Calculated properties

bare Mo(110), AlCl3 adsorbed on a full inhibitor layer of (dimethylamino)trimethylsilane (bound by SiMe3(NMe2) → SiC5H14N* + ½ H2; 2.0 per nm²), 1.54 nm² cell, gas at 10 Pa by transition-state theory on rev-vdW-DF2//r²SCAN+rVV10 (remark: not checked against measurements; the inhibitors move aside, over an unknown barrier; with estimated vibrations) -> log₁₀ of the equilibrium fractional surface coverage of the undissociated molecule at 250 °C, reactions excluded 0.0
clean (110) facet of W, reaction [C6H5N]H* + Ru(EtCp)2 → [C6H5N]Ru(EtCp)* + EtCpH (Ru(EtCp)2 = bis(ethylcyclopentadienyl)ruthenium) at a full inhibitor layer of aniline (bound by aniline → C6H6N* + ½ H2; 2.7 per nm²), 1.48 nm² cell by r²SCAN+rVV10 -> QTAIM charge of the reacting N atom at the transition state -1.25 e, QTAIM charge of the reacting H atom at the transition state 0.20 e, QTAIM charge of the reacting Ru atom at the transition state 0.83 e, QTAIM charge of the reacting C atom at the transition state -0.09 e
hydroxylated monoclinic ZrO2(-111), with 4.5 bridging OH per nm², carrying the product of O-H* + MoCp2H2 → O-MoH2(C5H5)* + CpH, reaction MoH2(C5H5)* + H2 → MoH3(C5H5)* + H* (with that H on an atom that held the fragment), 1.33 nm² cell by optB88-vdW//r²SCAN+rVV10 (remark: not checked against measurements; a higher saddle may lie on the way; an unconfirmed saddle) -> transition-state energy relative to the adsorbed state 0.75 eV, ΔETS (vs. separated reactants) 0.60 eV
amorphous WO3 with 4.1 OH per nm² (a model of tungsten's native oxide), carrying the product of O-H* + Ru(tmm)(CO)3 → O-Ru(CO)3(tmm·H)*, reaction Ru(CO)3(tmm·H)* + H2 → RuH(CO)3* + tmm·H2, 1.46 nm² cell by ωB97M-V//r²SCAN+rVV10 (remark: not checked against measurements; a higher saddle may lie on the way; an approximate top, which may be no true saddle; one patch of a glass that a learned potential made) -> transition-state energy relative to the adsorbed state 1.41 eV, ΔETS (vs. separated reactants) 1.32 eV
dimerized (100) face of Si0.5Ge0.5 (2×1 reconstruction, every dimer atom singly H-terminated), reaction MoF6 → MoF5* + F* (opening one of the surface's Si-Ge bonds), 1.22 nm² cell by rev-vdW-DF2//r²SCAN+rVV10 (remark: r2SCAN+rVV10 missed its lab check on barriers; a spin crossing wasn't calculated; from a constrained structure, not a true saddle; its electronic state is in doubt; one random arrangement of the alloy; the path was followed in a higher electronic state) -> ΔETS (vs. separated reactants) 0.41 eV
pristine W-terminated WC(0001) surface, HfCl4 adsorbed on a full inhibitor layer of (dimethylamino)trimethylsilane (bound by SiMe3(NMe2) → SiC4H12N* + CH3*; 1.1 per nm²), 0.88 nm² cell, gas at 10 Pa by transition-state theory on rev-vdW-DF2//r²SCAN+rVV10 (remark: not checked against measurements; with estimated vibrations) -> log₁₀ of the equilibrium fractional surface coverage of the undissociated molecule at 250 °C, reactions excluded 0.0
clean (111) facet of Cu, bis(ethylcyclopentadienyl)ruthenium adsorbed on a full inhibitor layer of butanoic acid (bound by nPrCOOH → C4H7O2* + ½ H2; 6.1 per nm²), less one molecule per cell,, 1.48 nm² cell by transition-state theory on r²SCAN+rVV10 (remark: not checked against measurements; the inhibitors move aside, over an unknown barrier; with estimated vibrations) -> log10 of the molecular desorption rate constant in s⁻¹ at 150 °C 12.0
clean (111) facet of Pt, tricarbonyl(trimethylenemethane)ruthenium adsorbed on a full inhibitor layer of 3-hexyne (bound by hexyne → C6H9* + ½ H2; 3.0 per nm²), 1.67 nm² cell, gas at 10 Pa by transition-state theory on r²SCAN+rVV10 (remark: not checked against measurements; with estimated vibrations) -> log₁₀ of the equilibrium fractional surface coverage of the undissociated molecule at 250 °C, reactions excluded -8.2
bare TiN(100), reaction MoO2(acac)2 → C10H13MoO6* + H* (by C-H scission, on the surface's metal atoms; MoO2(acac)2 = bis(acetylacetonato)dioxomolybdenum) at a full inhibitor layer of aniline (bound by aniline → C6H6N* + ½ H2; 4.5 per nm²), less one molecule per cell,, 1.78 nm² cell by r²SCAN+rVV10 (remark: not checked against measurements; other bonds change too) -> final-state energy with products adsorbed, relative to reactants at infinite separation -0.26 eV
clean (0001) facet of Ru, reaction TiBr4 → TiBr3* + Br* at a full inhibitor layer of aniline (bound by aniline → C6H6N* + ½ H2; 1.9 per nm²), less one molecule per cell,, 1.57 nm² cell by r²SCAN+rVV10 (remark: not checked against measurements; other bonds change too) -> final-state energy with products adsorbed, relative to reactants at infinite separation -4.66 eV
SiOCH model surface of methylated a-SiO2 (2.8 Si-CH3/nm², 1.4 OH/nm²), tricarbonyl(trimethylenemethane)ruthenium adsorbed on a full inhibitor layer of (tert-butyl)(dimethylamino)dimethylsilane (bound by SiMe2(tBu)(NMe2) + H* → SiC6H15* + C2H7N; 0.7 per nm²), 1.45 nm² cell, gas at 10 Pa by transition-state theory on optB88-vdW//r²SCAN+rVV10 (remark: not checked against measurements; one patch of a glass that a learned potential made; the slab may have a lower form; with estimated vibrations) -> log₁₀ of the equilibrium fractional surface coverage of the undissociated molecule at 250 °C, reactions excluded -7.1
bare Co(0001), bis(acetylacetonato)dicarbonylruthenium adsorbed, 1.47 nm² cell by r²SCAN+rVV10 (remark: crowded by its periodic images; the adsorbed molecule has a nearly broken bond) -> change in the cell's dipole moment on adsorption (positive if its positive end points outward) 0.73 e Å, work function change upon adsorption -0.89 eV, vibrational zero-point term in the adsorption energy -0.19 eV, harmonic-limit adsorption entropy at 250 °C, 1 bar -265 J/(mol K)
4H-SiC(0001) with 1 ML of H (one atop each surface Si), reaction Si-H* + HfCp(NMe2)3 → Si-Hf(C5H5)(NMe2)2* + HNMe2 (HfCp(NMe2)3 = (cyclopentadienyl)tris(dimethylamido)hafnium), 0.98 nm² cell, gas at 10 Pa by transition-state theory on r²SCAN+rVV10 (remark: this method missed its lab check on sticking probabilities; from a constrained structure, not a true saddle; on the hexagonally stacked one of this polytype's two terraces; with estimated vibrations) -> Arrhenius activation energy of the reaction from the adsorbed state at 250 °C 1.85 eV, log10(ν / s⁻¹) of the reaction out of the adsorbed state at 250 °C 10.5, common logarithm of the forward reaction rate coefficient (per second, from the adsorbed state) at 250 °C -7.3, log10 of the reaction probability at 250 °C -21.1
hydroxylated monoclinic HfO2(-111), with 2.3 terminal OH and 2.3 bridging OH per nm², reaction Ru(EtCp)2 → Ru(EtCp)* + EtCp* (Ru(EtCp)2 = bis(ethylcyclopentadienyl)ruthenium), 1.31 nm² cell, gas at 10 Pa by transition-state theory on rev-vdW-DF2//r²SCAN+rVV10 (remark: this method missed its lab check on sticking probabilities; with estimated vibrations) -> common logarithm of the forward reaction rate coefficient (per second, from the adsorbed state) at 250 °C -11.5
NH2/NH-terminated amorphous Si3N4 (4.3 NH2/nm², 4.3 NH/nm²), triisobutylaluminium adsorbed, 2.33 nm² cell by rev-vdW-DF2//r²SCAN+rVV10 (remark: not checked against measurements; one patch of a glass that a learned potential made; the slab has a lower form) -> molecular E_ads, negative for exothermic adsorption -1.78 eV
amorphous Al2O3 with 7.2 OH per nm², reaction O-H* + MoO2Cl2 → O-MoO2Cl* + HCl at a full inhibitor layer of trimethoxy(phenyl)silane (bound by SiPh(OMe)3 + H* → SiC8H11O2* + CH4O; 1.8 per nm²), 1.11 nm² cell, gas at 10 Pa by transition-state theory on HSE06-D3(BJ)//r²SCAN+rVV10 (remark: not checked against measurements; one patch of a glass that a learned potential made; the slab has a lower form; with estimated vibrations) -> Arrhenius activation energy of the reaction from the adsorbed state at 400 °C 0.92 eV, common logarithm of the forward reaction rate coefficient (per second, from the adsorbed state) at 400 °C 6.3, log10 of the backward rate constant (s⁻¹) at 400 °C 12.5, log10 of the reaction probability at 400 °C -5.5